DFT results

Within r2SCAN+rVV10 shifted to the HSE06 gap, C12H28N6NiS2 (space group P-1) is found to have a long-wavelength refractive index of 1.68, a high-frequency dielectric constant ε_∞ of 2.83, a refractive index at 589 nm of 1.71, a long-wavelength refractive-index anisotropy of 0.228, an optical birefringence at 589 nm of 0.248 and a constringence of 44. Within r2SCAN, Ba2Pd6ZnB (space group R-3m) is found to have an unscreened Drude plasma energy of 3.16 eV, a minimum unscreened plasma energy over polarizations of 2.99 eV, a lowest plasmon frequency of 10.43 eV, a solar absorptance at zero transmittance of 48 %, a daylight transmittance of a 10 nm film of 25 % and a hyperbolic bandwidth of 0.00 eV. Within r2SCAN, Ca3Pd2Au (space group Cmmm) is found to have an interband ε_2 at 0.5 eV of 23, an interband ε_2 at 0.75 eV of 31, an interband ε_2 at 1 eV of 38, an interband ε_2 at 1.25 eV of 39, an interband ε_2 at 1.5 eV of 22 and an interband ε_2 at 2 eV of 7.0. Within r2SCAN, Sr(NH2)2 (space group I41/amd) is found to have a dE_g/dP of 55.9 meV/GPa, a theoretical band-gap deformation potential dE_g/d ln V of -1.60 eV, a theoretical direct-gap volume deformation potential a_V of -2.19 eV and a bulk modulus of 28.6 GPa. Within r2SCAN, CeYSeS (space group R3m) is found to have a mean Ce Bader volume of 22.2 Å^3, a mean Y Bader volume of 15.7 Å^3, a mean Se Bader volume of 31.6 Å^3 and a mean S Bader volume of 27.1 Å^3. Within r2SCAN shifted to the HSE06 gap, tungsten(VI) oxide (space group P-42_1m) is found to have a theoretical absorption onset energy minus bandgap of 1.17 eV, an E_onset (direct absorption, α = 10/μm) of 3.81 eV, a linear absorption coefficient (direct transitions, 589 nm) of 0.00 per μm and a theoretical maximum power conversion efficiency of a 0.5 μm thick solar cell from direct absorption of 1.9 %. Within r2SCAN, LaPd6Al (space group P4/mmm) is found to have an interband ε_2 at 0.5 eV of 12, an interband ε_2 at 0.75 eV of 25, an interband ε_2 at 1 eV of 30, an interband ε_2 at 1.25 eV of 36, an interband ε_2 at 1.5 eV of 29 and an interband ε_2 at 2 eV of 26. Within r2SCAN+rVV10, BiSn4Te7 (space group P-3m1) is found to have a Bi 6s PDOS per atom integrated over occupied states of 2.0, a normalized first moment of the occupied Bi 6s projected density of states about E_F of -10.95 eV, a Bi 6p PDOS per atom integrated over occupied states of 2.7, a Sn 5s PDOS per atom integrated over occupied states of 1.7, a normalized first moment of the occupied Sn 5s projected density of states about E_F of -6.65 eV and a Sn 5p PDOS per atom integrated over occupied states of 2.2. Within r2SCAN, Sr2MgAg4Al3 (space group P-4m2) is found to have a theoretical band-gap energy of 0.00 eV. Zr8NS2 (space group C2/m) was studied in r2SCAN, where its abs(C_Q) for S equals 4.71 MHz and its highest zero-field quadrupole resonance frequency of the S nuclei equals 2.70 MHz. Fe3Sb(PO4)6 (space group R3) was studied in HSE06, where its largest sphere-integrated Fe moment magnitude equals 4.09 μB and its largest sphere-integrated O moment magnitude equals 0.31 μB. Within r2SCAN+U+rVV10, K2MnBr4Cl2 (space group I4/mmm) is found to have a Cl 3p PDOS per atom integrated over occupied states of 5.5 and an occupied Cl 3p band center relative to the valence band maximum of -2.26 eV. Within r2SCAN+rVV10 shifted to the HSE06 gap, FrSnS3 (space group P-1) is found to have an E_onset (direct absorption, α = 1/μm) of 2.94 eV, a theoretical absorption onset energy minus bandgap of 0.19 eV, an E_onset (direct absorption, α = 10/μm) of 3.55 eV, a linear absorption coefficient (direct transitions, 589 nm) of 0.00 per μm and a theoretical maximum power conversion efficiency of a 0.5 μm thick solar cell from direct absorption of 4.5 %. Fr2NaSbBr6 (space group Fm-3m) was studied in r2SCAN+rVV10, where its Sb 5s PDOS per atom integrated over occupied states equals 2.0, its occupied Sb 5s band center relative to the valence band maximum equals -7.39 eV, its Sb 5p PDOS per atom integrated over occupied states equals 2.1, its Br 4p PDOS per atom integrated over occupied states equals 5.6 and its occupied Br 4p band center relative to the valence band maximum equals -1.81 eV. Within r2SCAN, Zr3NiN (space group Cmcm) is found to have an abs(C_Q) for N of 0.213 MHz and a highest zero-field quadrupole resonance frequency of the N nuclei of 0.201 MHz. BaBiO(AsO4) (space group C2/m) was studied in r2SCAN, where its theoretical band-gap energy equals 3.50 eV. Within r2SCAN, Ba6Sr3In (space group P21/m) is found to have a mean Ba Bader volume of 53.9 Å^3, a mean Sr Bader volume of 62.2 Å^3 and a mean In Bader volume of 63.1 Å^3. MnRu2 (space group C2/m) was studied in r2SCAN, where its elastic stiffness constant C46 equals 4.3 GPa. Sr2RhPt3 (space group R-3m) was studied in r2SCAN, where its interband ε_2 at 0.5 eV equals 56, its interband ε_2 at 0.75 eV equals 55, its interband ε_2 at 1 eV equals 31, its interband ε_2 at 1.25 eV equals 30, its interband ε_2 at 1.5 eV equals 34 and its interband ε_2 at 2 eV equals 18. Within r2SCAN, Fe2CoGaN (space group P4/mmm) is found to have a m(Fe) of 2.09 μB, a m(Co) of 1.13 μB, a m(Ga) of -0.14 μB and a m(N) of 0.07 μB. Within r2SCAN, Cm(OH)2Cl (space group P2_1/m) is found to have a largest on-site spin moment (sphere-integrated) of 6.49 μB. CoCuSn4 (space group P4/mmm) was studied in r2SCAN, where its Sn 5p PDOS per atom integrated over occupied states equals 2.7 and its normalized first moment of the occupied Sn 5p projected density of states about E_F equals -3.78 eV. Rb3LaAc2Te6 (space group C2/m) was studied in r2SCAN+rVV10, where its NN La–Te separation equals 3.26 Å, its NN Ac–Te separation equals 3.34 Å and its NN Rb–Te separation equals 3.65 Å. NaZnCrF6 (space group P-31c) was studied in r2SCAN+U, where its hole effective density of states (Nv) at 300 K equals 2.7e+21 cm⁻³, its energy offset ΔE to the next same-spin valence band equals 0.00 eV and its E_VBM − E_VBM(opposite spin) equals 1.41 eV.